First-principles data

formula; symmetry; method; energy difference ΔE = E(AFM) − E(FM) with both states in the same structure [meV per magnetic atom]; change in E_AFM − EFM per 1% volume expansion [meV per magnetic atom]; ratio of local moment magnitudes in the ferromagnetic state to those in the antiferromagnetic state
Mn2VSbTe2; Cmcm, #63; r2SCAN+rVV10; -93.3; 3.23; 1.02